With rev-vdW-DF2//r2SCAN+rVV10, we obtain for the reaction NH3(g) → N(surface) + 3/2 H2(g) on N-covered Cu(110) at a coverage of 16.7 N atoms/nm², starting from the clean surface (0.72 nm² cell) (remark: r2SCAN+rVV10 missed its lab check; a rebuilt layer, which a real surface needn't reach; the slab may be too thin) a ΔEr averaged over coverage from 0 to this value of 1.74 eV.
Calculations on the reaction F(g) → F(surface) on F-covered InP(110) at a coverage of 16.3 F atoms/nm², starting from the clean surface (1.47 nm² cell) with HSE06//r2SCAN+rVV10 (remark: r2SCAN+rVV10 missed its lab check on metals; a rebuilt layer, which a real surface needn't reach) yield a ΔEr averaged over coverage from 0 to this value of -4.10 eV.
With HSE06//r2SCAN+rVV10, we obtain for the reaction N(surface) + 3 HF(g) → 3 F(surface) + NH3(g) on rearranged form of amorphous Si3N4 with F and NH, after replacing 5.2 N per nm² by 3 F each (1.16 nm² cell) (remark: not checked against measurements; a rebuilt layer, which a real surface needn't reach; its edge-sharing tetrahedra may be unusually reactive; one patch of a glass that a learned potential made) a ΔEr averaged over coverage from 0 to this value of -3.09 eV and an average ΔE of reaction over the coverage range from 3.4 per nm² to the present coverage of -2.27 eV.
With HSE06//r2SCAN+rVV10, we obtain for the reaction NH2(surface) + 1/2 Cl2(g) → Cl(surface) + 1/2 N2(g) + H2(g) on rearranged form of α-cristobalite SiO2(101) with NH2, after replacing 1.2 NH2 per nm² by Cl (1.63 nm² cell) (remark: not checked against measurements; the surface is metastable, as it has a lower form) a ΔEr averaged over coverage from 0 to this value of -0.18 eV.
Calculations on the reaction 1/2 F2(g) → F(surface) on F-covered Al(100) at a coverage of 25.1 F atoms/nm², starting from the clean surface (1.27 nm² cell) with r2SCAN+rVV10 (remark: this method missed its lab check; a rebuilt layer, which a real surface needn't reach) yield a ΔEr averaged over coverage from 0 to this value of -5.01 eV and an average ΔE of reaction over the coverage range from 18.9 per nm² to the present coverage of -5.31 eV.
Calculations on the reaction OH(surface) + 1/2 Cl2(g) → Cl(surface) + 1/2 O2(g) + 1/2 H2(g) on rearranged OH-terminated amorphous InGaZnO₄ with 1.7 OH/nm² replaced by Cl (1.16 nm² cell) with HSE06//r2SCAN+rVV10 (remark: not checked against measurements; one patch of a glass that a learned potential made) yield a ΔEr averaged over coverage from 0 to this value of 0.83 eV.
Calculations on the reaction 1/2 F2(g) → F(surface) on F-covered AlN(10-10) at a coverage of 19.4 F atoms/nm², starting from the clean surface (0.93 nm² cell) with rev-vdW-DF2//r2SCAN+rVV10 (remark: not checked against measurements; a rebuilt layer, which a real surface needn't reach) yield a ΔEr averaged over coverage from 0 to this value of -3.71 eV and an average ΔE of reaction over the coverage range from 13.0 per nm² to the present coverage of -3.39 eV.
With RPBE//r2SCAN+rVV10, we obtain for the reaction 1/2 H2(g) → H(surface) on 4H-SiC(0001), with one H on each top Si atom, after adsorbing 2.0 H per nm² (0.98 nm² cell) (remark: r2SCAN+rVV10 missed its lab check on metals; a rebuilt layer, which a real surface needn't reach; on the hexagonally stacked one of this polytype's two terraces) a ΔEr averaged over coverage from 0 to this value of 0.71 eV.
Calculations on the reaction H(surface) + 1/2 F2(g) → F(surface) + 1/2 H2(g) on Si₀.₅Ge₀.₅(100)-(2×1) with one H per dimer atom, after F substitution of 0.8 H per nm² (1.23 nm² cell) with rev-vdW-DF2//r2SCAN+rVV10 (remark: r2SCAN+rVV10 missed its lab check on metals; one random arrangement of the alloy) yield a ΔEr averaged over coverage from 0 to this value of -3.70 eV.
With HSE06//r2SCAN+rVV10, we obtain for the reaction OH(surface) + 1/2 Cl2(g) → Cl(surface) + 1/2 O2(g) + 1/2 H2(g) on amorphous HfO2 with 6.7 OH per nm², after replacing 3.3 OH per nm² by Cl (1.20 nm² cell) (remark: not checked against measurements; a rebuilt layer, which a real surface needn't reach; one patch of a glass that a learned potential made) a ΔEr averaged over coverage from 0 to this value of 1.25 eV.
With r2SCAN+rVV10, we obtain for the reaction H(g) → H(surface) on initially bare Si(100), with buckled dimers (p(2×2)), after adsorbing 5.1 H per nm² (1.18 nm² cell) (remark: this method missed its lab check on metals) a ΔEr averaged over coverage from 0 to this value of -3.40 eV.
With rev-vdW-DF2//r2SCAN+rVV10, we obtain for the reaction 1/2 N2(g) → N(surface) on N-covered RuAl(110) at a coverage of 1.0 N atoms/nm², starting from the clean surface (1.00 nm² cell) (remark: r2SCAN+rVV10 missed its lab check; r2SCAN+rVV10's magnetism here may be an artefact) a ΔEr averaged over coverage from 0 to this value of -0.86 eV.
Calculations on the reaction O(surface) + F2(g) → 2 F(surface) + 1/2 O2(g) on surface obtained from fluorinated wurtzite ZnO(0001) (bridging F density 5.6 nm⁻²) by substituting 2 F per O at a density of 2.8 O nm⁻² (1.08 nm² cell) with r2SCAN+rVV10 (remark: not checked against measurements; a rebuilt layer, which a real surface needn't reach; the polar slab has an unscreened field) yield a ΔEr averaged over coverage from 0 to this value of -4.97 eV.
Calculations on the reaction H(g) → H(surface) on Ge(100) slab with H surface coverage of 12.5 atoms per square nanometre, built from the bare p(2×2) surface with buckled dimers (1.28 nm² cell) with rev-vdW-DF2//r2SCAN+rVV10 (remark: r2SCAN+rVV10 missed its lab check on metals; a rebuilt layer, which a real surface needn't reach) yield a ΔEr averaged over coverage from 0 to this value of -2.59 eV.
Calculations on the reaction S(g) → S(surface) on S-covered NiAl(110) at a coverage of 8.7 S atoms/nm², starting from the clean surface (0.92 nm² cell) with RPBE//r2SCAN+rVV10 (remark: r2SCAN+rVV10 missed its lab check; a rebuilt layer, which a real surface needn't reach) yield a ΔEr averaged over coverage from 0 to this value of -3.96 eV.
Calculations on the reaction H2O(g) → O(surface) + H2(g) on O-covered Rh(100) at a coverage of 27.9 O atoms/nm², starting from the clean surface (1.15 nm² cell) with RPBE//r2SCAN+rVV10 (remark: r2SCAN+rVV10 missed its lab check; a rebuilt layer, which a real surface needn't reach) yield a ΔEr averaged over coverage from 0 to this value of 1.48 eV.
Calculations on the reaction HCl(g) → HCl(surface, split or whole) on HCl-covered MgO(100) (2.8 HCl/nm², initially bare) (1.41 nm² cell) with RPBE//r2SCAN+rVV10 (remark: not checked against measurements; a rebuilt layer, which a real surface needn't reach) yield a ΔEr averaged over coverage from 0 to this value of -0.88 eV and an average ΔE of reaction over the coverage range from 0.7 per nm² to the present coverage of -0.90 eV.
Calculations on the reaction HCl(g) → HCl(surface, split or whole) on HCl-modified α-Al₂O₃(0001) (15.3 molecules/nm² adsorbed on the bare surface) (1.37 nm² cell) with HSE06//r2SCAN+rVV10 (remark: not checked against measurements; a rebuilt layer, which a real surface needn't reach) yield a ΔEr averaged over coverage from 0 to this value of -0.51 eV and an average ΔE of reaction over the coverage range from 10.2 per nm² to the present coverage of 0.54 eV.
Calculations on the reaction 1/2 H2(g) → H(surface) on initially bare Ni(111), after adsorbing 9.6 H per nm² (0.62 nm² cell) with r2SCAN+rVV10 (remark: this method missed its lab check; its electronic state is in doubt) yield a ΔEr averaged over coverage from 0 to this value of -0.59 eV and an average ΔE of reaction over the coverage range from 6.4 per nm² to the present coverage of -0.64 eV.
With rev-vdW-DF2//r2SCAN+rVV10, we obtain for the reaction O(surface) + 2 HF(g) → 2 F(surface) + H2O(g) on fluorinated monoclinic-phase ZrO₂(-111) in a rearranged configuration carrying F, with O atoms replaced at an areal density of 2.3 nm⁻², each by 2 F (1.33 nm² cell) (remark: not checked against measurements; a rebuilt layer, which a real surface needn't reach) a ΔEr averaged over coverage from 0 to this value of -1.23 eV and an average ΔE of reaction over the coverage range from 1.5 per nm² to the present coverage of -1.34 eV.
Calculations on the reaction HF(g) → F(surface) + 1/2 H2(g) on F-covered TiN(100) at a coverage of 22.4 F atoms/nm², starting from the clean surface (0.71 nm² cell) with r2SCAN+rVV10 (remark: not checked against measurements; a rebuilt layer, which a real surface needn't reach; the slab may be too thin) yield a ΔEr averaged over coverage from 0 to this value of -1.20 eV.
Calculations on the reaction 1/2 Br2(g) → Br(surface) on Br-covered Pt(111) at a coverage of 5.0 Br atoms/nm², starting from the clean surface (0.80 nm² cell) with r2SCAN+rVV10 (remark: this method missed its lab check; r2SCAN+rVV10's magnetism here may be an artefact) yield a ΔEr averaged over coverage from 0 to this value of -1.63 eV and an average ΔE of reaction over the coverage range from 3.7 per nm² to the present coverage of -1.46 eV.
Calculations on the reaction HCl(g) → Cl(surface) + 1/2 H2(g) on rearranged form of bare C54-TiSi2(001), after adsorbing 5.1 Cl per nm² (1.57 nm² cell) with RPBE//r2SCAN+rVV10 (remark: not checked against measurements; a rebuilt layer, which a real surface needn't reach) yield a ΔEr averaged over coverage from 0 to this value of -1.40 eV.
Calculations on the reaction O(surface) + 1/2 S2(g) → S(surface) + 1/2 O2(g) on initially bare anatase TiO2(101), after replacing 3.4 O per nm² by S (1.16 nm² cell) with HSE06//r2SCAN+rVV10 (remark: not checked against measurements) yield a ΔEr averaged over coverage from 0 to this value of 1.92 eV.
Calculations on the reaction Cl(g) → Cl(surface) on Cl-covered GaAs(110) at a coverage of 11.8 Cl atoms/nm², starting from the clean surface (1.35 nm² cell) with RPBE//r2SCAN+rVV10 (remark: r2SCAN+rVV10 missed its lab check on metals; a rebuilt layer, which a real surface needn't reach) yield a ΔEr averaged over coverage from 0 to this value of -2.54 eV.
Calculations on the reaction N(g) → N(surface) on N-covered Mo(110) at a coverage of 14.3 N atoms/nm², starting from the clean surface (0.84 nm² cell) with r2SCAN+rVV10 (remark: this method missed its lab check; a rebuilt layer, which a real surface needn't reach) yield a ΔEr averaged over coverage from 0 to this value of -6.24 eV.
Calculations on the reaction 1/2 H2(g) → H(surface) on monolayer MoS2, after adsorbing 1.4 H per nm² (1.40 nm² cell) with HSE06//r2SCAN+rVV10 (remark: not checked against measurements) yield a ΔEr averaged over coverage from 0 to this value of 1.53 eV.
With r2SCAN+rVV10, we obtain for the reaction HF(g) → F(surface) + 1/2 H2(g) on Ru(0001) surface with a (2×2) quarter-monolayer oxygen overlayer at hcp sites and 4.0 subsequently adsorbed fluorine atoms per nm² (1.01 nm² cell) (remark: this method missed its lab check) a ΔEr averaged over coverage from 0 to this value of -0.37 eV.
With HSE06//r2SCAN+rVV10, we obtain for the reaction O(surface) + F2(g) → 2 F(surface) + 1/2 O2(g) on F-substituted bixbyite In₂O₃(111) (initially bare, 6.8 O nm⁻² replaced, 2 F for each) (1.78 nm² cell) (remark: not checked against measurements; a rebuilt layer, which a real surface needn't reach) a ΔEr averaged over coverage from 0 to this value of -4.57 eV.
With rev-vdW-DF2//r2SCAN+rVV10, we obtain for the reaction 1/2 S2(g) → S(surface) on initially bare Ir(111), after adsorbing 1.3 S per nm² (0.76 nm² cell) (remark: r2SCAN+rVV10 missed its lab check) a ΔEr averaged over coverage from 0 to this value of -3.11 eV.
With HSE06//r2SCAN+rVV10, we obtain for the reaction HF(g) → HF(surface, split or whole) on otherwise bare Y₂O₃(111) slab in the bixbyite structure carrying 9.3 adsorbed HF per nm² (1.94 nm² cell) (remark: not checked against measurements; a rebuilt layer, which a real surface needn't reach) a ΔEr averaged over coverage from 0 to this value of -1.82 eV and an average ΔE of reaction over the coverage range from 6.2 per nm² to the present coverage of -1.25 eV.